Computed values

[DFT (r2SCAN)] La₃Ta₃N₈ in No. 7: density = 9.02 g/cm³, cohesive energy = 6.87 eV/atom
[hybrid DFT (HSE06)] Ga₃AlO₆ in No. 141: volume = 10.4 Å³/atom
[hybrid DFT (HSE06)] CsBiTe₂ in No. 166: theoretical least direct gap = 1.85 eV, theoretical band gap with spin-orbit coupling = 0.79 eV
[DFT (r2SCAN)] FeNiB in No. 69: net moment = 0.84 μB/atom
[r2SCAN+rVV10] Tl2Pb2Se3 in R-3m: theoretical band gap = 0.41 eV
[DFT-LDA] GaSnSbO₆ in No. 102: density = 6.83 g/cm³
[DFT (r2SCAN)] CoCu₃Be₈ in No. 160: largest atomic moment = 1.19 μB, magnetisation = 0.00 T, size of the spin polarisation at Fermi level = 0.00 %, lead of parallel spins over the best other order = -25 meV per magnetic atom
[DFT (r2SCAN)] Zr₁₆TlPbC₈Te₆ in No. 38: bulk modulus = 135 GPa
[DFT (r2SCAN)] Ba₃SrPt₃Si₂₀ in No. 223: density = 4.94 g/cm³, cohesive energy = 4.80 eV/atom, states at Fermi level = 0.39 per eV per atom
[DFT (r2SCAN)] V4CoNi3Cu4 in P2/m (remark: the magnetic order is undecided): largest atomic moment = 0.63 μB, magnetisation = 0.00 T, size of the spin polarisation at Fermi level = 0.00 %, lead of parallel spins over the best other order = -4 meV per magnetic atom
[r2SCANh] Mn₃Si in No. 139: density = 5.77 g/cm³, energy above competing phases = 42 meV/atom; vs experiment: Mn3Si (β): density 6.6 g/cm³ (phase stable above 600°, X-ray)
[DFT (r2SCAN)] FePt₂Cu in No. 123: density = 15.46 g/cm³, energy above competing phases = 21 meV/atom, cohesive energy = 5.29 eV/atom, states at Fermi level = 0.29 per eV per atom; vs experiment: density 14.9 g/cm³ (tulameenite)
[DFT (r2SCAN)] Mn₉Al in No. 166: shear modulus = 50 GPa, Young's modulus = 125 GPa
[DFT (r2SCAN)] Ti8Al23 in P-4m2, no spin: energy of formation = -0.35 eV/atom
[DFT (r2SCAN)] ZnBe₄Te₅ in No. 36: density = 5.17 g/cm³, energy above competing phases = 13 meV/atom, cohesive energy = 3.27 eV/atom
[DFT (r2SCAN)] Ta₂W₂As in No. 99: bulk modulus = 156 GPa